Simulation summary

Formula & Symmetry & Theory & abs. cross section per particle volume (small sphere in water, 400–700 nm) [μm²/μm³] & abs. cross section per particle volume (small sphere in water, 700–1350 nm) [μm²/μm³] \\
\hline
Ca2Ir2GeSi & P4mm & r²SCAN & 20 & 4.9 \\
NbRu$_3$P$_2$ (niobium ruthenium phosphide) & Pmc2$_1$ & r²SCAN & 9.1 & 2.8 \\
LaMg12 & I4/mmm & r²SCAN & 11 & 2.4 \\
intermetallic CaInGa$_6$ & Pmm2 & r²SCAN & 8.1 & 2.2 \\
intermetallic Ti$_3$NbAl$_2$ & P$\bar{3}$m1 & r²SCAN & 12 & 4.6 \\
intermetallic Ca$_2$Cu$_7$Ga$_3$ & P2/m & r²SCAN & 30 & 2.6 \\
intermetallic Mg$_2$VNi$_9$ & P4/mmm & r²SCAN & 12 & 2.4 \\
intermetallic Zr$_3$Ni$_2$Zn$_9$ & Immm & r²SCAN & 18 & 5.2 \\
CuMn$_2$GeS$_4$ & I$\bar{4}$2m & r²SCAN & 11 & 4.9 \\
Y3Ni4Ge2Si2 & Immm & r²SCAN & 13 & 5.5 \\
intermetallic ZrNi$_6$Ga & P4/mmm & r²SCAN & 13 & 2.7 \\
VCrCoSi (vanadium chromium cobalt silicide) & F$\bar{4}$3m & r²SCAN & 6.1 & 2.3 \\